DFT results

hybrid DFT (HSE06) run on Y2ScInN4 (P4mm), +1% biaxial strain in the (001) plane finished: calculated band gap = 1.48 eV
mBJ run on Al3PAsSb (Cm), at 1.5 GPa finished: calculated band gap = 1.45 eV
hybrid DFT (HSE06) run on tetragonal Sb₂SnZn (No. 122) finished: calculated band gap = 0.50 eV; vs experimental value: band gap 0.4 eV (chalcopyrite, 298 K)
hybrid DFT (HSE06) run on orthorhombic AlGaInP₃ (No. 25) finished: calculated band gap = 2.23 eV
DFT (LDA) run on tetragonal Au₄PtRh₄ (No. 139) finished: calculated band gap = 0.00 eV
hybrid DFT (HSE06) run on monoclinic CdK₂S₄Sn (No. 5) finished: calculated band gap = 3.02 eV; vs experimental value: CdK2S4Sn (monoclinic): band gap 2.2 eV
DFT (LDA) run on orthorhombic BClSe (No. 38), uniaxial strain ε = -1% along [010] finished: calculated band gap = 1.62 eV
hybrid DFT (HSE06) run on orthorhombic BrF₃PdTl₂ (No. 38) finished: calculated band gap = 2.94 eV